Simulation summary

hydroxylated anatase TiO₂(001) surface (4.7 terminal OH/nm²), C atom (in C4H13N2Si; bonded to 3 H and N; 4.1 Å above the adsorbate-free surface's top heavy atom; one of 3 alike) of the adsorbed product of the step O-H* + SiH(NMe2)3 → O-SiH(NMe2)2* + HNMe2, coverage 0.78 × 10¹⁴ cm⁻² / r2SCAN+rVV10 (remark: the real surface's full reconstruction is left out; the product may have lower forms) / minimum C–H bond length 1.09 Å / longest C-H bond distance 1.10 Å / C–N bond length 1.45 Å
clean (111) surface of copper, C atom (bonded to 3 H and C; one of 3 alike) of intact adsorbed AsH2(tBu), coverage 1.14 × 10¹⁴ cm⁻² / r2SCAN+rVV10 / minimum C–H bond length 1.09 Å / longest C-H bond distance 1.10 Å / bond length d(C-C) 1.52 Å / height z (z = 0 at the top heavy atom of the adsorbate-free surface) 3.5 Å
OH/H-terminated Si(100)-(2×1) (one of each per dimer, all OH on the same side of the dimer row), C atom (in a molecule with no bond to the surface; bonded to 3 H and N; one of 3 alike) of intact adsorbed NMe3, coverage 0.85 × 10¹⁴ cm⁻² / r2SCAN+rVV10 (remark: the surface is metastable, as it has a lower form) / minimum C–H bond length 1.09 Å / longest C-H bond distance 1.10 Å / C–N bond length 1.46 Å / height z (z = 0 at the top heavy atom of the adsorbate-free surface) 2.6 Å
Ru(0001), with a full layer of H in fcc hollows, C atom (in a molecule with no bond to the surface; bonded to 2 H, N and C; one of 2 alike) of intact adsorbed SiMe3(NEt2), coverage 0.99 per nm² / r2SCAN+rVV10 (remark: at best metastable, as a reacted form is lower) / minimum C–H bond length 1.09 Å / longest C-H bond distance 1.11 Å / C–N bond length 1.44 Å / bond length d(C-C) 1.52 Å / height z (z = 0 at the top heavy atom of the adsorbate-free surface) 3.7 Å
bare SnO₂ rutile (110) surface, C atom (in C9H17HfN2; bonded to 3 H and N; C-N 1.41 Å) of reacted HfCp(NMe2)3 (split into C9H17HfN2 (on O) and C2H6N (on Sn)), coverage 0.78 × 10¹⁴ cm⁻² / r2SCAN+rVV10 (remark: other products may be lower) / minimum C–H bond length 1.09 Å / longest C-H bond distance 1.15 Å / height z (z = 0 at the top heavy atom of the adsorbate-free surface) 1.7 Å
OH-terminated amorphous InGaZnO₄ (6.9 OH nm⁻²), C atom (bonded to 3 H and In; C-In 2.20 Å) of intact adsorbed (3-dimethylaminopropyl)dimethylindium, coverage 0.86 × 10¹⁴ cm⁻² / r2SCAN+rVV10 (remark: one small patch, and a learned potential made the glass; the surface is metastable, as it has a lower form; partly dissociated, with a bond stretched by over 18%; a bond of the surface opens) / minimum C–H bond length 1.09 Å / longest C-H bond distance 1.10 Å / height z (z = 0 at the top heavy atom of the adsorbate-free surface) 1.0 Å
(0001) surface of β-Si₃N₄ with NH₂ and NH coverages of 6.0 and 6.0 nm⁻², C atom (in a molecule with no bond to the surface; bonded to 3 H and N; one of 6 alike) of intact adsorbed SiH(NMe2)3, coverage 0.67 × 10¹⁴ cm⁻² / r2SCAN+rVV10 / minimum C–H bond length 1.09 Å / longest C-H bond distance 1.10 Å / C–N bond length 1.45 Å / height z (z = 0 at the top heavy atom of the adsorbate-free surface) 2.4 Å
clean (110) surface of tungsten, C atom (in C12H30MoN4; bonded to 3 H and N; one of 4 alike) of reacted Mo(NtBu)2(NMe2)2 (split into C10H24MoN3 (on W) and C2H6N (on W)), coverage 0.67 × 10¹⁴ cm⁻² / r2SCAN+rVV10 (remark: other products may be lower) / minimum C–H bond length 1.09 Å / longest C-H bond distance 1.11 Å / C–N bond length 1.46 Å / height z (z = 0 at the top heavy atom of the adsorbate-free surface) 2.9 Å
clean (0001) surface of cobalt, C atom (bonded to 2 H, C and Al; C-C 1.53 Å, C-Al 1.98 Å) of intact adsorbed AlEt3, coverage 1.19 × 10¹⁴ cm⁻² / r2SCAN+rVV10 (remark: partly dissociated, with a bond stretched by over 18%; at best metastable, as a reacted form is lower) / minimum C–H bond length 1.09 Å / longest C-H bond distance 1.10 Å / height z (z = 0 at the top heavy atom of the adsorbate-free surface) 3.6 Å
clean (111) surface of silver, C atom (in C2H6Al; bonded to 3 H and Al; one of 2 alike) of the adsorbed product of the step AlMe3 → AlMe2* + Me*, coverage 0.87 × 10¹⁴ cm⁻² / r2SCAN+rVV10 (remark: the product may have lower forms) / minimum C–H bond length 1.09 Å / longest C-H bond distance 1.10 Å / C–Al bond length 1.97 Å / height z (z = 0 at the top heavy atom of the adsorbate-free surface) 3.2 Å
Si0.5Ge0.5(100), with OH on each dimer's Si and H on its Ge, on alternate sides of the row, C atom (in C11H24N3Zr; bonded to 3 H and N; one of 6 alike) of reacted ZrCp(NMe2)3 (turned into C11H24N3Zr (with H from the slab, on O)), coverage 0.82 per nm² / r2SCAN+rVV10 (remark: one random arrangement of the alloy; other products may be lower) / minimum C–H bond length 1.09 Å / longest C-H bond distance 1.10 Å / C–N bond length 1.45 Å / height z (z = 0 at the top heavy atom of the adsorbate-free surface) 5.1 Å
pristine GaN(10-10), C atom (bonded to 3 H and In; C-In 2.24 Å; one of 2 alike) of intact adsorbed InMe3, coverage 1.01 × 10¹⁴ cm⁻² / r2SCAN+rVV10 (remark: at best metastable, as a reacted form is lower) / minimum C–H bond length 1.09 Å / longest C-H bond distance 1.10 Å / height z (z = 0 at the top heavy atom of the adsorbate-free surface) 2.2 Å